compound & space group & case & functional & result & experiment \\
\hline
ClNaO4 & P4_2/nmc & - & PBEsol & lowest ω_opt(Γ) (< 0 if imaginary) -83.98 1/cm; average high-frequency dielectric constant 2.203; directionally averaged long-wavelength refractive index 1.484; extraordinary minus ordinary refractive index 0.002 & ClNaO4 (Cmcm): size of the birefringence 0.012; ClNaO4 (phase not stated): refractive index 1.4617 (at 589 nm, orthorhombic, single index listed) \\
HfZr3Mo2Si4 & Amm2 & +1% biaxial strain in the (001) plane & r2SCAN & d_max from Si to its first coordination shell 2.818 angstrom; out-of-plane strain ε_⊥ for the (001) orientation -0.626 % & - \\
Ca2Ir4Si3Zn & P-4m2 & - & TM & electronic DOS in a window of about ±0.2 eV centered on the Fermi energy 0.319 states/eV per atom & - \\
AlIn3N6Sc2 & P3m1 & - & PBEsol & single-crystal elastic constant C33 402.3 GPa; single-crystal elastic constant C44 107.5 GPa; Voigt-Reuss-Hill Poisson ratio ν_VRH 0.250; v_L (polycrystal) 7.395 km/s; transverse elastic wave velocity in the polycrystal 4.269 km/s; θ_D^el 626.8 K & - \\
Nb2W7 & P-3m1 & - & r2SCAN & formation enthalpy -0.06 eV/atom & - \\
MgO7Pb2Si2 & P-42_1m & on the lattice of Ca2MgSi2O7 & SevenNet-0 (machine-learned potential) & single-crystal elastic constant C44 42.23 GPa; Voigt-Reuss-Hill Poisson ratio ν_VRH 0.335; v_L (polycrystal) 4.844 km/s; transverse elastic wave velocity in the polycrystal 2.413 km/s; θ_D^el 341.4 K & - \\
Hf2NbTl & Cmcm & - & HSE06 & formation enthalpy 0.00 eV/atom & - \\
PdTa & P4/nmm & - & LDA & electronic DOS in a window of about ±0.2 eV centered on the Fermi energy 0.568 states/eV per atom; Fermi velocity averaged over the Fermi surface 4.470 10⁵ m/s; polycrystalline shear modulus in the Voigt-Reuss-Hill approximation 69.70 GPa; Young's modulus E in the Hill approximation 191.2 GPa; single-crystal elastic constant C11 294.8 GPa; single-crystal elastic constant C12 267.2 GPa & - \\